Simulation summary

formula & symmetry & case & theory & remark & result & experimental value \\
\hline
AlVSe4 & P2/m & nanosheet, 1 ML & optB86b-vdW & - & spin polarization near EF 32.37 %; maximum atom-resolved spin moment 0.169 μ_B & - \\
NaLiAl2S4 & P3m1 & - & PBE & - & calculated lowest direct bandgap 0.320 eV & - \\
NiPt & - & (100) film, about 9 Å thick ({111} on the underlying cubic axes) & LDA & - & total magnetic moment per atom 0.5 μB per atom & - \\
ilmenite-type LiAsO3 (11-20) & - & 9.6 Å thick & LDA & - & ionization energy 7.7 eV & - \\
TaSe2 & P63/mmc & sheet, 5 layers & r²SCAN & - & density of states within about 0.2 eV of the Fermi energy 0.770 states/eV per atom & - \\
Al & - & (0001) thin film, ~12 Å thick, outermost Al replaced by In & PBE & - & work function Φ 3.7 eV & - \\
Sn3S5Se & - & nanosheet & LDA & doubtful & E_vac − E_CBM 5.5 eV & - \\
B2 CsCl (110) & - & 17.3 Å thick & WC & - & ionization energy 5.4 eV & CsCl (Pm-3m): ionisation energy 7.71 eV (photoelectric threshold) \\
TlBiCl4 & Cmmm & - & PBEsol & - & calculated lowest direct bandgap 1.516 eV & - \\
Hf2ZrS4Se2 & C2/m & - & PBE+D3(BJ) & - & lowest optical phonon frequency at Γ (imaginary shown as negative) 56.16 cm^-1 & - \\
PtNiSi2 (010) & Pmn2_1 & 10.8 Å thick & LDA & - & work function Φ 5.0 eV & - \\
CuGaI4 & C2/m & - & r²SCAN & doubtful: it includes the strain energy of another functional's geometry & ΔEf -0.5 eV per atom & - \\
GaAlP2 & P-4m2 & neutral phosphorus antisite on the aluminum site (PAl), calculated in a cell of 32 atoms & r²SCAN & - & calculated energy gap between occupied and unoccupied states 0.241 eV & - \\
Fe2CoPd & P4/mmm & - & PBE & - & bulk modulus 173 GPa & - \\
zinc-blende CdS & - & neutral sulfur interstitial (S_i), S-rich case, periodic cell with 32 atoms & PBEsol & - & formation energy E_f 1.5 eV & - \\
NbS & P-6m2 & - & PBEsol & - & density of states within about 0.2 eV of the Fermi energy 0.594 states/eV per atom; mean carrier speed at the Fermi energy 5.865 10⁵ m/s & - \\